Computed values

## cubic yttrium sesquioxide, nearest-neighbor Al_Y–Zr_Y pair, S = 1/2 center of charge 0 and roughly C1 symmetry, on one Y site coordinated by 6 O at 2.28 Å on average and another by 6 O at 2.28 Å on average
hybrid DFT (HSE06) results
net spin on all the Al atoms: 0.01 electrons
net spin on all the O atoms: 0.38 electrons
net spin on all the Y atoms: 0.62 electrons
net spin on all the Zr atoms: 0.00 electrons

## wurtzite aluminium nitride, point defect Ir_Al, -2 charge state, spin-1, near-C_3v symmetry
PBEsol on HSE06 geometries results
net spin on all the Al atoms: 0.20 electrons
net spin on all the Ir atoms: 1.17 electrons
net spin on all the N atoms: 0.63 electrons

## α-aluminum(III) oxide, nearest-neighbor La_Al–Y_Al pair, +2 charge state, S = 1, near-C1 symmetry
hybrid DFT (HSE06) results
net spin on all the Al atoms: -0.03 electrons
net spin on all the La atoms: 0.05 electrons
net spin on all the O atoms: 1.99 electrons
net spin on all the Y atoms: -0.01 electrons

## monoclinic ZrO2 [P21/c], Al on Zr's site next to Al on Zr's site, charge -1, spin 1/2, about C1 symmetry
hybrid DFT (HSE06) results
remark: this charge is never the stable one
net spin on all the Al atoms: -0.01 electrons
net spin on all the O atoms: 1.02 electrons
net spin on all the Zr atoms: -0.01 electrons

## zircon (ZrSiO4), nearest-neighbor Al_Si–F_O pair, Q = -1, S = 1/2, point group ~Cs
r2SCAN on HSE06 geometries results
net spin on all the Al atoms: 0.00 electrons
net spin on all the F atoms: 0.03 electrons
net spin on all the O atoms: 0.17 electrons
net spin on all the Si atoms: 0.02 electrons
net spin on all the Zr atoms: 0.78 electrons